Computed values

An O atom (bonded to 1 In and 2 Ga at 1.81 to 2.14 Å) in amorphous In-Ga oxide (In:Ga = 3:1) (defect-free, quenched sample 3) was studied in HSE06 on r²SCAN geometries (remark: such values missed their lab check; a learned potential made the glass), where its ¹⁷O quadrupolar coupling constant C_Q equals 4.24 MHz.
Within r²SCAN molecular dynamics, a recoiling Si atom in Si [Fd-3m] (bonded to 4 Si, 144-atom cell at 0 K, kicked along [1 0.28 0.54], 26° from pointing at a bonded neighbour, on a line that passes 1.0 Å from the Si atom 2.1 Å ahead) is found to have a peak displacement of the struck atom (18.8 eV recoil) of 2.78 Å and a peak displacement of the struck atom (20.6 eV recoil) of 2.86 Å.
the gas-phase reaction SiCl3(NH2) → SiCl3 + NH2 was studied in CCSD(T)//PBE0-D3(BJ) (remark: not checked against measurements), where its bond dissociation enthalpy, ΔH_298 equals 457.7 kJ mol⁻¹.
Within rev-vdW-DF2, Ti_Hf in free-standing monolayer 1T-HfS₂ (remark: a lower bound, as the guest's own compounds aren't counted; not checked against measurements) is found to have a Hf-rich formation energy for charge state q = 0, with titanium supplied from its hcp metal of 0.92 eV and a S-rich formation energy for charge state q = 0, with titanium supplied from its hcp metal of -3.79 eV.
Within HSE06+rVV10 on r²SCAN+rVV10 geometries, single K atom on freestanding 1T-ZrS₂ monolayer with two S vacancies at nearest sites on opposite faces (remark: not checked against measurements; the empty opening is metastable) is found to have a penetration barrier through the sheet from the landing site of 1.83 eV and an E_b for penetration through the sheet, from the most stable site of 2.15 eV.
Within rev-vdW-DF2, the reaction AlCl3* → AlCl2* + Cl* on Al/Ni-terminated NiAl(110) precovered with 12.8 Al per nm² (0.94 nm² cell) (remark: the barrier may be too high, as the path starts above the reactants' lowest state; the surface itself rearranges) is found to have an Al-Cl bond length in the transition state (breaking bond) of 3.18 Å, a rigid-slab imaginary frequency at the first-order saddle point, given as a positive number of 25 1/cm, a net Bader charge of the adsorbate at the transition state of -1.25 e and a ZPE correction to E_a,fwd of -0.02 eV.
Within rev-vdW-DF2, splitting of CH₃C(C)NC(CH₃)NC(CH₂)CH₂* into co-products CH₃C(N)NC(CH₂)CH₂* and CH₃CC* on the (111) face of copper (remark: this method missed its lab check) is found to have a transition-state energy relative to the adsorbed reactant of 1.01 eV.
low-density a-InGaZnO₄ (4.75 g/cm³) with interstitial H (-1 charge, hydroxyl H on an O linked to Zn at 2.00 Å and In at 2.33, 2.48 Å, next O at 2.5 Å from H) was studied in DFT-r2SCAN (remark: a learned potential made the glass; this method's wavenumbers just missed their lab check), where its harmonic O-H stretching frequency equals 3675 1/cm, its O–H bond length equals 0.971 Å and its QTAIM charge of H equals 0.58 e.
the C adatom on Rh(111) (1.8 C atoms per nm², energetically preferred site) was studied in BEEF-vdW on rescaled rev-vdW-DF2 geometries (remark: the same calculation in rev-vdW-DF2 missed its lab check on pure metals), where its ΔE_ads(C) vs. CH₄(g) − 2 H₂(g) (< 0 exothermic) equals 1.53 eV.
cyclo-CH₂CH₂CH₂CH₂CH₂CH₂CHCH adsorbed on the Al/Ir-terminated IrAl(110) surface was studied in optB88-vdW//rev-vdW-DF2 (remark: the same calculation in rev-vdW-DF2 missed its lab check), where its adsorption energy E_ads (negative = bound) equals -1.55 eV and its formation energy relative to CH₄(g) and H₂(g) equals 5.27 eV.
Within DFT-PBEsol, a Rh monomer on Ti(0001) (remark: the same calculation in r2SCAN+rVV10 missed its lab check on metal adatoms; the program warned about an electronic state) is found to have an energy of adsorption from the free atom (negative for stable adsorption) of -7.659 eV.
the gas-phase ion-pair formation e⁻ + styrene → C8H7⁺ (SMILES [CH]=Cc1ccccc1) (rearranged) + H⁻ + e⁻ was studied in ωB97M-V//ωB97X-D3(BJ) (remark: not checked against measurements), where its thermodynamic energy threshold E_thr at 0 K equals 10.22 eV.
the gas-phase dissociative ionization e⁻ + B(allyl)Cl2 → BCl2⁺ + allyl + 2 e⁻ was studied in CCSD(T)//ωB97X-D3(BJ) (remark: not checked against measurements), where its thermodynamic energy threshold E_thr at 0 K equals 11.16 eV.
the gas-phase dissociative ionization e⁻ + GaCl2(StBu) → GaCl2⁺ + StBu + 2 e⁻ was studied in B2GP-PLYP-D3(BJ)//ωB97X-D3(BJ) (remark: not checked against measurements), where its thermodynamic energy threshold E_thr at 0 K equals 11.50 eV.
Within DFT (LDA), ZrO₂ in the polar orthorhombic Pca2_1 structure with Y replacing 6.25% and Sc replacing 6.25% of the cations, charge-balanced by vacancies on 3.12% of the O sites (fully relaxed, one Zr₂₈Y₂Sc₂O₆₂ SQS, lowest unconstrained polarization switching pathway found for 32 f.u.) (remark: not checked against measurements; a more distorted form of the stress-free polar phase is lower) is found to have a transition-state energy for polarization switching, relative to the initial polar state of 18.3 meV per formula unit.
Within optB88-vdW//rev-vdW-DF2, O2 adsorbed on Ir(111) precovered with 1.2 (EtCp) per nm² (1.61 nm² cell) (remark: the same calculation in rev-vdW-DF2 missed its lab check on clean surfaces) is found to have an adsorption energy E_ads (negative = bound) of -1.78 eV.